DFT results

[hybrid DFT (HSE06)] wurtzite ZnO [P63mc], Ag on Zn's site next to Si on Zn's site, charge +2, spin 1/2, about C1 symmetry, nucleus: Zn with 4 O at 1.94 to 2.13 Å, 3.39 Å from the atom with the most spin (remark: the isotropic part lacks core polarization): ⁶⁷Zn HFC tensor eigenvalue of least magnitude = -6.29 MHz, principal component of A(⁶⁷Zn) with the second-largest absolute value = -7.51 MHz, zinc-67 hyperfine interaction along the principal axis of strongest coupling = -9.61 MHz